First-principles data

Q: What does MS2 give for NbTaK₂O₆ [Fm3̄m] (remark: doubtful: it includes the strain energy of another functional's geometry)?
A: The energy relative to the Pm phase is 2.30 meV/atom.